At the GGA-PBEsol level, CaTlSbI$_4$Br$_2$ (space group C2, monoclinic) shows a transverse speed of sound in a polycrystal of 0.996 km/s and an elastic Debye temperature of 97.09 K.
According to PET-OMAD-S (machine-learned potential), SrPdPt3Ag (space group R3m) has a transverse speed of sound in a polycrystal of 2.067 km/s and an elastic Debye temperature of 263.2 K.
According to r2SCAN meta-GGA, YScP$_2$ (space group P4/mmm, tetragonal) has a transverse speed of sound in a polycrystal of 4.132 km/s and an elastic Debye temperature of 493.1 K.
At the GGA-PBEsol level, Li6Cl2IBr3 (space group P1) shows a transverse speed of sound in a polycrystal of 1.546 km/s and an elastic Debye temperature of 179.5 K.
According to GGA-PBEsol, LiPd2Ni9 (space group P-3m1) has a transverse speed of sound in a polycrystal of 3.149 km/s and an elastic Debye temperature of 467.8 K.
According to HISS, NbRuIrCo (space group Pmmm, orthorhombic) has a transverse speed of sound in a polycrystal of 3.696 km/s and an elastic Debye temperature of 514.5 K.
According to GGA-PBEsol, Al$_4$P$_3$As (space group P$\bar{4}$m2, tetragonal) has a transverse speed of sound in a polycrystal of 4.037 km/s and an elastic Debye temperature of 484.8 K.
According to GGA-PBEsol, Ga$_3$P$_2$As (space group Imm2, orthorhombic) has a transverse speed of sound in a polycrystal of 3.296 km/s and an elastic Debye temperature of 395.1 K.